Computed values

We ran PET-OMat-S (machine-learned potential) on orthorhombic TaZrMo<sub>2</sub>P<sub>4</sub> (space group Amm2, orthorhombic) and found that its shear modulus (Hill average) is 107.0 GPa, its Young's modulus (Hill average) is 267.1 GPa, its Poisson's ratio (Hill average) is 0.248, its longitudinal speed of sound in a polycrystal is 6.426 km/s, its transverse speed of sound in a polycrystal is 3.721 km/s and its elastic Debye temperature is 490.1 K.

When orthorhombic ordered Ga<sub>0.5</sub>Al<sub>0.5</sub>BAs<sub>2</sub> (space group Amm2, orthorhombic) is calculated with MACE-MPA-0+D3(BJ) (machine-learned potential), the shear modulus (Hill average) is 37.12 GPa, the Young's modulus (Hill average) is 96.62 GPa, the Poisson's ratio (Hill average) is 0.301, the Vickers hardness (empirical estimate) is 5.605 GPa, the longitudinal speed of sound in a polycrystal is 5.186 km/s and the transverse speed of sound in a polycrystal is 2.765 km/s.

When Ga5SbAs4 (space group I-4m2) is calculated with GFN1-xTB (tight binding), the shear modulus (Hill average) is 26.53 GPa, the Young's modulus (Hill average) is 68.75 GPa, the elastic constant C11 is 96.26 GPa, the elastic constant C12 is 28.34 GPa, the elastic constant C13 is 43.53 GPa and the elastic constant C33 is 81.97 GPa.

When cubic LaPtSb (space group F-43m, cubic) is calculated with GGA-PBEsol, the shear modulus (Hill average) is 33.06 GPa, the Young's modulus (Hill average) is 89.06 GPa, the elastic constant C11 is 167.1 GPa, the elastic constant C12 is 61.83 GPa and the elastic constant C44 is 24.00 GPa.

We ran PET-MAD-S 1.6 (machine-learned potential) on tetragonal YCu<sub>3</sub>Ge (space group P4mm, tetragonal) and found that its shear modulus (Hill average) is 48.61 GPa, its Young's modulus (Hill average) is 126.3 GPa, its elastic constant C11 is 162.4 GPa, its elastic constant C12 is 54.40 GPa, its elastic constant C13 is 91.47 GPa and its elastic constant C33 is 149.6 GPa.

When Cu3SbS4 (space group P-43m) is calculated with HSE, the shear modulus (Hill average) is 30.33 GPa, the Young's modulus (Hill average) is 79.59 GPa, the elastic constant C11 is 95.12 GPa, the elastic constant C12 is 58.40 GPa, the elastic constant C44 is 42.45 GPa and the Poisson's ratio (Hill average) is 0.312.

When dolomite-type SrMgC<sub>2</sub>O<sub>6</sub> is calculated with GGA-PBEsol, the shear modulus (Hill average) is 36.86 GPa, the Young's modulus (Hill average) is 96.96 GPa, the elastic constant C11 is 190.7 GPa, the elastic constant C12 is 68.83 GPa and the elastic constant C13 is 57.84 GPa.

We ran MACE-MPA-0+D3(BJ) (machine-learned potential) on monoclinic Ga<sub>2</sub>S<sub>5</sub> (space group C2/m, monoclinic) and found that its shear modulus (Hill average) is 17.67 GPa, its Young's modulus (Hill average) is 44.36 GPa, its highest zone-centre vibration of the computed cell is 419.1 cm⁻¹ and its Poisson's ratio (Hill average) is 0.255.

We ran SOGGA on tetragonal LiAg<sub>3</sub>Sr<sub>4</sub>As<sub>4</sub> (space group I-42m, tetragonal) and found that its shear modulus (Hill average) is 31.96 GPa, its Young's modulus (Hill average) is 79.89 GPa, its highest zone-centre vibration of the computed cell is 351.3 cm⁻¹, its energy of mixing from LiSrAs and AgSrAs in the P4/nmm structure is -6.927 meV/atom, its Poisson's ratio (Hill average) is 0.250 and its longitudinal speed of sound in a polycrystal is 4.052 km/s.

We ran PET-OMat-S (machine-learned potential) on Rh2CdAu3Zn6 (space group I4mm) and found that its shear modulus (Hill average) is 30.25 GPa, its Young's modulus (Hill average) is 82.93 GPa, its highest zone-centre vibration of the computed cell is 222.3 cm⁻¹, its energy of mixing from RhAu2Zn3 and RhCd2Zn3 in the P4/mmm structure is -8.020 meV/atom, its Poisson's ratio (Hill average) is 0.371 and its longitudinal speed of sound in a polycrystal is 3.588 km/s.

When tetragonal ordered ZnS<sub>0.4</sub>Se<sub>0.2</sub>Te<sub>0.4</sub> (space group I-4m2, tetragonal) is calculated with PET-OMat-S+D3(BJ) (machine-learned potential), the shear modulus (Hill average) is 26.82 GPa, the Young's modulus (Hill average) is 70.08 GPa, the elastic constant C11 is 106.3 GPa, the elastic constant C12 is 27.87 GPa, the elastic constant C13 is 48.78 GPa and the elastic constant C33 is 79.83 GPa.

When cotunnite (lead chloride) (space group Pnma, orthorhombic) (P = 2 GPa) is calculated with r²SCAN, the shear modulus (Hill average) is 14.17 GPa, the Young's modulus (Hill average) is 38.17 GPa, the Poisson's ratio (Hill average) is 0.347, the longitudinal speed of sound in a polycrystal is 3.139 km/s and the transverse speed of sound in a polycrystal is 1.520 km/s. As measured, PbCl2 (orthorhombic, Pnma) at ambient pressure has a shear modulus of 10.24 GPa (298 K, Hill average of single-crystal constants, Brillouin scattering elastic constants), a Poisson's ratio of 0.342 (single crystal, 298 K, isotropic Hill average from single-crystal elastic constants, Brillouin scattering), a longitudinal speed of sound of 2.698 km/s (single crystal, 298 K, isotropic Hill average from single-crystal elastic constants, Brillouin scattering) and a transverse speed of sound of 1.323 km/s (298 K, isotropic Hill average from single-crystal constants, Brillouin scattering elastic constants).